{"formula": "SiH (0001) surface", "sg": "P-3m1, No. 164", "xc": "r2SCAN+rVV10", "ionisation energy [eV]": 5.31}
{"formula": "SrMg2Ga2N4 (20-3) surface", "sg": "C2/m, No. 12", "xc": "r2SCAN", "ionisation energy [eV]": 3.77}
{"formula": "GeTe", "sg": "Pnma", "case": "(100) surface", "xc": "r2SCAN+rVV10", "ionisation energy [eV]": 4.51}
{"formula": "K2CuP (100) surface", "sg": "Cmcm, No. 63", "xc": "r2SCAN", "ionisation energy [eV]": 1.46}